First-principles data

Within r²SCAN+rVV10, the band of the wag of NH2 bonded to Si (the higher in wavenumber of 2 such; one mode per cell) at the reacting site after the step N-H* + SiMe3(NMe2) → N-SiMe3* + HNMe2 on a-Si3N4 surface (4.3 NH2 nm⁻², 4.3 NH nm⁻²) (slab model with a cell area of 1.2 nm²) (remark: one small patch, and a learned potential made the glass; the product may have lower forms) is found to have a relative weight of the specified vibration in the band of 70 %.
Within r²SCAN+rVV10, the band of the bend of OH bonded to two Al and Hf (the lower in wavenumber of 2 such; 2 modes per cell) at the reacting site before the step O-H* + O-HfCl3* → (O)2HfCl2* + HCl (earlier: HfCl4 binds at O-H and loses Cl as HCl) on hydroxyl-terminated α-Al2O3(0001) (15.3 μ-OH/nm²) (slab model with a cell area of 1.4 nm²) is found to have a relative weight of the specified vibration in the band of 76 %.
The band of the rock of CH2 bonded to two C (the higher in wavenumber of 2 such; one mode per cell) at the reacting site after the step Ru(chd)(CO)3 → Ru(chd)(CO)2* + CO (chd = 1,3-cyclohexadiene) on hydroxylated (101) face of α-cristobalite SiO2 with 4.9 OH nm⁻² present as single silanols (slab model with a cell area of 1.6 nm²) was studied in r²SCAN+rVV10 (remark: the product may have lower forms), where its relative weight of the specified vibration in the band equals 68 %.
Within r²SCAN+rVV10, the band of the rock of SiH3 bonded to C (mixed with the bend of SiH bonded to C and two Si; the higher in wavenumber of 2 such; one mode per cell) at the reacting site after the step SiH4(g) → SiH3* + H* (at the two atoms of one dimer (bare Si and bare C)) on clean Si(001)-2×1 (2.4 nm² cell) (remark: the structure has an imaginary mode, so may not be a minimum; the product may have lower forms) is found to have a relative weight of the specified vibration in the band of 42 %.
Within r²SCAN+rVV10, the band of the rock of CH3 bonded to three Mo (mixed with the torsion of CH3 bonded to three Mo; the lower in wavenumber of 2 such; one mode per cell) at the reacting site before the step Me* + H* → CH4 (earlier: CH4 dissociates at a bond to H) on clean Mo(110) surface (slab model with a cell area of 1.1 nm²) is found to have a relative weight of the specified vibration in the band of 62 %.
Within r²SCAN+rVV10, the band of the rock of CH3 bonded to C (the highest in wavenumber of 4 such; one mode per cell) at the reacting site after the step AlMe2(OiPr) → AlMe(OiPr)* + Me* on clean Ru(0001) surface (slab model with a cell area of 1.0 nm²) (remark: the product may have lower forms) is found to have a relative weight of the specified vibration in the band of 70 %.